diamond-cubic Ge (space group Fd-3m), Au on Ge's site; r2SCAN with HSE06 band edges (remark: a charge may not be stable; a further charge may be stable; this method missed its lab check); q<sub>max</sub> (stable charge states): 1 e
GaAl7N8 (space group Cm), interstitial Mo, an ordered alloy; HSE06 hybrid DFT (remark: a lower state may be missing; the guest may have taken a host atom's site; a further charge may be stable; this method missed its lab check); q<sub>max</sub> (stable charge states): 5 e
GeSi<sub>3</sub> (space group P-4m2, #115), point defect In<sub>Si</sub>, ordered alloy, host site 2g (neighbors: 2 × Si, 2 × Ge, ⟨d⟩ = 2.38 Å); HSE06 hybrid DFT (remark: this method missed its lab check); q<sub>max</sub> (stable charge states): 0.00 e; lowest charge state that is stable: -1 e
hexagonal lanthanum oxide, point defect Er<sub>La</sub>; HSE06 hybrid DFT (remark: the carriers may be the host's own; a charge may not be stable; a further charge may be stable); q<sub>max</sub> (stable charge states): 2 e
corundum-type gallium oxide, point defect Mg<sub>Ga</sub>; HSE06 hybrid DFT (remark: not checked against measurements); q<sub>max</sub> (stable charge states): 1 e; lowest charge state that is stable: -1 e
gallium nitride, point defect W<sub>Ga</sub>; DD-RSH-CAM (remark: a further charge may be stable); q<sub>max</sub> (stable charge states): 3 e; lowest charge state that is stable: 0.00 e
monoclinic hafnium oxide (space group P2<sub>1</sub>/c, #14), point defect Ag<sub>i</sub>; r2SCAN with HSE06 band edges (remark: a further charge may be stable; a lower state may be missing; the carriers may be the host's own); q<sub>max</sub> (stable charge states): 3 e; lowest charge state that is stable: -1 e
HZO (space group Cmmm, #65), point defect N<sub>O</sub>, Wyckoff 4g, CN = 1 (Hf) + 2 (Zr), ⟨d⟩ = 2.10 Å; r2SCAN with HSE06 band edges (remark: a further charge may be stable; this method missed its lab check); q<sub>max</sub> (stable charge states): 5 e; lowest charge state that is stable: -1 e
CuAu-ordered GaAlAs2 (space group P-4m2), Sn on Al's site, an ordered alloy; DD-RSH-CAM (remark: this method missed its lab check); q<sub>max</sub> (stable charge states): 1 e; lowest charge state that is stable: 0.00 e
2H-molybdenum diselenide, point defect F<sub>Se</sub>; HSE06 hybrid DFT (remark: this method missed its lab check); q<sub>max</sub> (stable charge states): 1 e; lowest charge state that is stable: 0.00 e
h-BN (space group P63/mmc), Rh on B's site; HSE06 hybrid DFT; q<sub>max</sub> (stable charge states): 1 e
alpha-quartz germanium dioxide, point defect Sn<sub>Ge</sub>; r2SCAN with HSE06 band edges; q<sub>max</sub> (stable charge states): 1 e; lowest charge state that is stable: 0.00 e
indium nitride, point defect O<sub>N</sub>; r2SCAN with HSE06 band edges (remark: a further charge may be stable; this method missed its lab check); q<sub>max</sub> (stable charge states): 1 e; lowest charge state that is stable: 0.00 e
rhombohedral molybdenum disulfide, point defect Ni<sub>Mo</sub>; HSE06 hybrid DFT (remark: this method missed its lab check); q<sub>max</sub> (stable charge states): 0.00 e; lowest charge state that is stable: -2 e
silicon, point defect As<sub>i</sub>; HSE06 hybrid DFT (remark: a lower state may be missing; this method missed its lab check); q<sub>max</sub> (stable charge states): 1 e; lowest charge state that is stable: -1 e
α-tin monoxide, point defect Pd<sub>Sn</sub>; r2SCAN+rVV10 with HSE06 band edges (remark: a further charge may be stable; this method missed its lab check); q<sub>max</sub> (stable charge states): -1 e; lowest charge state that is stable: -2 e